Calculated properties

freestanding ZrO₂ membrane with (1̄11) faces and 5 cation layers, derived from the monoclinic P21/c polymorph, with 4 × (O added as a peroxide) on each face per 44 Å² cell | r2SCAN+rVV10 (remark: not checked against measurements) | mean bond length of peroxide O bound to 2 cations (at the surface) 2.17 Å | mean Bader charge of peroxide O bound to 2 cations (at the surface) -0.65 e | mean bond length of peroxide O bound to 3 cations (at the surface) 2.23 Å | mean Bader charge of peroxide O bound to 3 cations (at the surface) -0.74 e